{"compound": "alpha-quartz SiO2", "space_group": "P3_221", "system": "substitutional C impurity at the O site next to a substitutional P impurity at the Si site", "method": "HSE06 hybrid DFT", "remark": "the host may rearrange around C_O–P_Si(+3); C_O–P_Si(+3) may not be converged", "binding energy (positive if they attract) (Fermi level at the valence band's top) [eV]": -1.40}